r²SCAN+rVV10 predicts that a magnesium adatom on molybdenum (211) (remark: this method missed its lab check on barriers; the slab's magnetism may be an artefact) has a hopping diffusion barrier along the second easiest direction of 1.195 eV.